Calculated properties

MoRh2Cu (I4/mmm) was studied in LDA, where its computed band gap equals 0.00 eV.
Within rev-vdW-DF2, a neutral vacant nitrogen site (VN) in Ti$_6$Ga$_2$N (P4/mmm) (36-atom cell) is found to have a mean density of states in a window of roughly ±0.4 eV centred on E$_F$ of 1.109 states/eV per atom.
Neutral lithium in an interstitial position (Li$_\text{i}$) in CaFeGaO$_4$ (Cmcm) (28-atom cell, from the pure elements) was studied in r²SCAN+rVV10 (remark: doubtful: it includes the strain energy of another functional's geometry), where its defect formation energy equals -0.81 eV.
Within HSE06, a neutral vacant indium site (VIn) in Zr$_6$AgIn (Pm-3) (32-atom cell, from the pure elements) (remark: doubtful: it includes the strain energy of another functional's geometry) is found to have a defect formation energy of 4.08 eV.